Computed values

- W (space group No. 229), B–vacancy complex, B coordinated by 5 W: r2SCAN+rVV10 on rescaled r2SCAN geometries (remark: not checked against measurements) binding energy of interstitial B to the vacancy (positive if they attract, without zero-point energy) 3.05 eV, binding energy of interstitial B to the vacancy (positive if they attract, with zero-point energy from r2SCAN) 3.12 eV
- AlTi (space group No. 123), B at a vacancy trap on the Ti sublattice, B coordination: 4 Ti + 8 Al: PBEsol on rescaled r2SCAN geometries (remark: not checked against measurements; run without spin, though r2SCAN would give the crystal moments; it has a very soft mode at the vacancy, so its vibrations are rough) binding energy of interstitial B to the vacancy (positive if they attract, with zero-point energy from r2SCAN) 0.43 eV
- RuAl (space group Pm-3m), B trapped at a vacancy of Al, B next to 8 Ru and 6 Al: PBEsol on rescaled r2SCAN geometries (remark: not checked against measurements; the lone vacancy reconstructs, with one Ru atom moved from its own site to a site of Al) binding energy of interstitial B to the vacancy (positive if they attract, without zero-point energy) 2.76 eV, binding energy of interstitial B to the vacancy (positive if they attract, with zero-point energy from r2SCAN) 2.85 eV
- Al₃Sc (space group No. 221), B at a vacancy trap on the Sc sublattice, B coordination: 4 Al + 1 Sc: PBEsol on rescaled r2SCAN geometries (remark: not checked against measurements; a site further from the vacancy may bind it more) binding energy of interstitial B to the vacancy (positive if they attract, without zero-point energy) 0.02 eV, binding energy of interstitial B to the vacancy (positive if they attract, with zero-point energy from r2SCAN) 0.05 eV